Computed values

We ran HSE06 hybrid DFT on V2GaC (space group P63/mmc) (remark: not checked against measurements; this method has a lower state, which isn't used) and found that its areal ballistic conductance for transport normal to the (0001) plane is 0.416 ×10¹⁵ S/m², its areal ballistic conductance for transport normal to the (101̄0) plane is 0.690 ×10¹⁵ S/m², its areal ballistic conductance for transport normal to the (112̄0) plane is 0.691 ×10¹⁵ S/m², its areal ballistic conductance for transport normal to the (101̄1) plane is 0.687 ×10¹⁵ S/m² and its direction-averaged specific Sharvin conductance is 0.621 ×10¹⁵ S/m².

When PtLuSi (space group No. 62) (r2SCAN-relaxed structure, b < a < c) is calculated with HSE06 hybrid DFT, the areal ballistic conductance for transport normal to the (001) plane is 0.316 ×10¹⁵ S/m², the areal ballistic conductance for transport normal to the (100) plane is 0.369 ×10¹⁵ S/m², the areal ballistic conductance for transport normal to the (010) plane is 0.590 ×10¹⁵ S/m², the areal ballistic conductance for transport normal to the (110) plane is 0.532 ×10¹⁵ S/m², the areal ballistic conductance for transport normal to the (101) plane is 0.346 ×10¹⁵ S/m² and the areal ballistic conductance for transport normal to the (011) plane is 0.543 ×10¹⁵ S/m².

We ran DFT (PBEsol) on Cd₂AuAg (space group No. 225) (geometry optimized at the r²SCAN level) (remark: the lattice has imaginary phonons at 295 K in one or more functionals) and found that its areal ballistic conductance for transport normal to the (001) plane is 0.788 ×10¹⁵ S/m², its areal ballistic conductance for transport normal to the (110) plane is 0.769 ×10¹⁵ S/m² and its areal ballistic conductance for transport normal to the (111) plane is 0.798 ×10¹⁵ S/m².

When PtSbS (space group P213) (r2SCAN structure) is calculated with r2SCAN + spin-orbit coupling, the areal ballistic conductance for transport normal to the (001) plane is 0.263 ×10¹⁵ S/m², the areal ballistic conductance for transport normal to the (110) plane is 0.263 ×10¹⁵ S/m² and the areal ballistic conductance for transport normal to the (111) plane is 0.270 ×10¹⁵ S/m².

When Al₂Sr₃Ge₂ (space group No. 71) (r2SCAN-relaxed structure, a < b < c) is calculated with LAK, the areal ballistic conductance for transport normal to the (111) plane is 0.215 ×10¹⁵ S/m².

When L21 InNi₂Sc is calculated with TASK (remark: not checked against measurements), the areal ballistic conductance for transport normal to the (001) plane is 0.735 ×10¹⁵ S/m², the areal ballistic conductance for transport normal to the (110) plane is 0.817 ×10¹⁵ S/m², the areal ballistic conductance for transport normal to the (111) plane is 0.875 ×10¹⁵ S/m² and the direction-averaged specific Sharvin conductance is 0.814 ×10¹⁵ S/m².

We ran HSE06 hybrid DFT on Pd₂Ca₂Ge (space group No. 43) (after r2SCAN structural relaxation, unit cell with c < a < b) and found that its areal ballistic conductance for transport normal to the (111) plane is 0.0627 ×10¹⁵ S/m².

When CaZn11 (space group I41/amd) (r2SCAN structure) is calculated with HSE06 hybrid DFT, the areal ballistic conductance for transport normal to the (001) plane is 0.287 ×10¹⁵ S/m², the areal ballistic conductance for transport normal to the (100) plane is 0.333 ×10¹⁵ S/m², the areal ballistic conductance for transport normal to the (110) plane is 0.326 ×10¹⁵ S/m², the areal ballistic conductance for transport normal to the (101) plane is 0.313 ×10¹⁵ S/m² and the areal ballistic conductance for transport normal to the (111) plane is 0.321 ×10¹⁵ S/m².